Simulation summary

When Sr<sub>2</sub>CaV<sub>2</sub>O<sub>7</sub> (Amm2) is calculated with r2SCAN meta-GGA (remark: doubtful: the cell and its end members may not have kept one structure), the energy of mixing ΔE<sub>mix</sub> (reference states: Sr<sub>3</sub>V<sub>2</sub>O<sub>7</sub> and Ca<sub>3</sub>V<sub>2</sub>O<sub>7</sub>, both in space group I4/mmm) is 10.28 meV per atom.